{"formula": "CsNaPdH2", "sg": "No. 107", "case": "-0.75% (001) biaxial strain", "xc": "r2SCAN meta-GGA", "strain perpendicular to the (001) plane [%]": 0.302}
{"formula": "InAlB2Sb2P2", "sg": "No. 25", "xc": "r2SCAN meta-GGA", "density [g cm⁻³]": 4.869, "avg. NN distance r_NN [Å]": 2.194, "a-axis length [Å]": 3.306, "unit-cell parameter b [Å]": 8.215, "cell parameter along the c axis [Å]": 5.888, "mean P–neighbor distance (2 nearest neighbors) [Å]": 1.973}